Crystal & Functional & Remark & Electron barrier from the lower sheet into the upper [eV] \\
\hline
monolayer ZnPS3 stacked on monolayer GaSe & r²SCAN+rVV10 with HSE06 band edges & - & 0.0667 \\
monolayer SnSe2 stacked on monolayer phosphorene & r²SCAN+rVV10 with HSE06 band edges & unreliable, as it has next to no gap & -1.08 \\
InOCl on PdSe2 & r²SCAN+rVV10 with HSE06 band edges & - & -0.745 \\
monolayer ZrSeS stacked on monolayer PtSe2 & r²SCAN+rVV10 with HSE06 band edges & - & -0.704 \\
PtSeS on WSe2 & r²SCAN+rVV10 with HSE06 band edges & - & -0.970 \\
monolayer Ca(OH)2 stacked on monolayer MoTeS & r²SCAN+rVV10 with HSE06 band edges & - & 3.71 \\
monolayer PtTeS stacked on monolayer MoS2 & r²SCAN+rVV10 with HSE06 band edges & - & -1.07 \\
Mo0.75W0.25Se2 on PtSSe & r²SCAN+rVV10 with HSE06 band edges & - & 0.116 \\
monolayer ScOBr stacked on monolayer MoO3 & r²SCAN+rVV10 with HSE06 band edges & - & 3.29 \\
monolayer MoS2 stacked on monolayer ZrNCl & r²SCAN+rVV10 with HSE06 band edges & - & 0.349 \\
arsenene on PtO2 & r²SCAN+rVV10 with HSE06 band edges & - & 0.964 \\
monolayer In2Se3-tet stacked on monolayer PtSe2 & r²SCAN+rVV10 with HSE06 band edges & - & 0.101 \\
monolayer PtTe2 stacked on monolayer GeS & r²SCAN+rVV10 with HSE06 band edges & - & -0.801 \\
monolayer MoTeS stacked on monolayer MoSeTe & r²SCAN+rVV10 with HSE06 band edges & unreliable, as it has next to no gap & -1.18 \\
monolayer MoSTe stacked on monolayer PdS2 & r²SCAN+rVV10 with HSE06 band edges & - & 0.677 \\
monolayer MoSeTe stacked on monolayer WTeS & r²SCAN+rVV10 with HSE06 band edges & - & 0.893 \\